DFT results

We ran r2SCAN+rVV10 on the reaction Cu* + 2 Cl* + 2 PEt3(g) → Cu vacancy + CuCl2(PEt3)2(g) at a top Cu atom (originally bonded to 4 Cl) on CuCl2 (001) surface (1.67 nm² surface cell) (remark: not checked against measurements; a lower magnetic state may exist) and found that its net reaction energy per atom removed is 0.31 eV. When the etch reaction CaO(s) + 2 HCl(g) + 2 CO(g) → CaCl2(CO)2(g) + H2O(g) of bulk CaO (Fm-3m) is calculated with r2SCAN+rVV10, the net reaction energy per atom removed is 0.10 eV. When the reaction Sr* + 2 F* + 2 C2H6(g) → Sr vacancy + Sr(C2H5)2(g) + 2 HF(g) at a top Sr atom (originally bonded to 7 F) on SrF2 (111) surface (1.29 nm² surface cell) is calculated with r2SCAN+rVV10 (remark: this method missed its lab check on which materials etch), the net reaction energy per atom removed is 12.59 eV. We ran r2SCAN+rVV10 on the reaction Hf* + 4 F* + PEt3(g) → Hf vacancy + HfF4(PEt3)(g) at a top Hf atom (originally bonded to 6 F; already out on the surface, 6.3 Å from its lattice site) on fluorinated m-HfO2(-111) with 18.3 F/nm² (restructured surface, 1.31 nm² supercell) (remark: not checked against measurements; the surface has many rebuilt forms, and lower ones may exist; the surface is metastable, as it has a lower form) and found that its net reaction energy per atom removed is 1.53 eV. When the reaction Ga* + 3 F* + H(Me2amd)(g) → Ga vacancy + GaF2(Me2amd)(g) + HF(g) (Me2amd = N,N'-dimethylacetamidinate) at a top Ga atom (originally bonded to 5 F) on amorphous form of GaF3 (1.39 nm² surface cell) is calculated with RPBE//r2SCAN+rVV10 (remark: r2SCAN+rVV10 missed its lab check on which materials etch; one site of one small amorphous model), the net reaction energy per atom removed is 1.18 eV. When the reaction Pb* + 2 F* + 2 SiCl4(g) → Pb vacancy + PbCl2(g) + 2 SiFCl3(g) at a top Pb atom (originally bonded to 7 F) on beta-PbF2 (111) (1.35 nm² surface cell) is calculated with HSE06-D3(BJ)//r2SCAN+rVV10 (remark: r2SCAN+rVV10 missed its lab check on which materials etch; may include a rearrangement of the surface; the vacancy's form may be peculiar to r2SCAN+rVV10), the net reaction energy per atom removed is 1.32 eV. We ran ωB97M-V//r2SCAN+rVV10 on the reaction Al* + 3 F* + 2 H(Me2amd)(g) → Al vacancy + AlF(Me2amd)2(g) + 2 HF(g) (Me2amd = N,N'-dimethylacetamidinate) at a top Al atom (originally bonded to 6 F) on 6-coordinate surface site on α-AlF3(01-12) (1.92 nm² surface cell) (remark: r2SCAN+rVV10 missed its lab check on which materials etch) and found that its net reaction energy per atom removed is 5.74 eV. When the etch reaction ScF3(s) + 2 iPrOH(g) → ScF(OiPr)2(g) + 2 HF(g) of solid ScF3 (Pm-3m) is calculated with ωB97M-V//r2SCAN+rVV10 (remark: only r2SCAN+rVV10 has a lab check's verdict), the net reaction energy per atom removed is 4.77 eV.